{"formula": "Ru(0001), with a quarter layer of O in hcp hollows (2×2)", "case": "Ru atom (in C8H10O2Ru; bonded to 6 C, and to 2 Ru of the surface) of the adsorbed product of the step Ru(dmbd)(CO)3 → Ru(dmbd)(CO)2* + CO* (dmbd = 2,3-dimethylbutadiene), coverage 0.99 per nm²", "xc": "r2SCAN ΔSCF on r2SCAN+rVV10 geometries", "remark": "its lab check passed, but had no case like this; the product may have lower forms; less sure for a transition metal in a compound", "EB(Ru 3d5/2) (EF = 0, calibrated to one experimental line) [eV]": 280.08, "Ru 3d5/2 binding energy shift relative to the substrate peak [eV]": 0.08, "initial-state contribution to the Ru 3d5/2 core-level shift relative to the substrate peak [eV]": -0.40, "Ru 3d5/2 final-state shift vs. the substrate line [eV]": 0.48}